First-principles data

According to r2SCAN+rVV10, (La_Hf, V_O) defect pair at the 180° domain wall parallel to (010) in the polar orthorhombic Pca2₁ phase of HfO2 (Pbca-type DW (tetragonal-mode reversal, no polar-layer shift), charge state +1, complex at (0, 0, 0) and (0.25, -0.25, 0.25) of the nonpolar parent, 3-coordinate O site, 53 Å² of DW per complex) has a distance from La to its nearest bonded neighbour at the lowest-energy domain-wall site of 2.28 Å, a Bader charge of La at its most stable site at the domain wall of 2.13 e, a min. La bond length (preferred domain) of 2.28 Å and a Bader charge of La in its preferred domain of 2.13 e.

At the r2SCAN+rVV10 level, lanthanum substituted on the hafnium site at the 180° domain wall on (010) in ferroelectric Pca2_1 Hf0.5Zr0.5O2 (with the tetragonal pattern kept and the polar layers in register, cations ordered in planes that alternate along c, at -2% biaxial strain across the polar axis, charge -1, defect at (0, 0, 0) of the non-polar parent's cell, one defect per 53 Å² of wall) shows a distance from La to its nearest bonded neighbour at the lowest-energy domain-wall site of 2.28 Å, a Bader charge of La at its most stable site at the domain wall of 2.13 e, a min. La bond length (preferred domain) of 2.21 Å and a Bader charge of La in its preferred domain of 2.13 e.